Computed values

DD-RSH-CAM run on anosovite-type Ta3N5, Si_N center, 8f Wyckoff site, 4 Ta neighbours, mean distance 2.12 Å (remark: this charge state isn't settled) finished: nearest-neighbour Si–N distance, charge state -1 = 1.83 angstrom, silicon displacement from the lattice site in the -1 charge state = 2.26 angstrom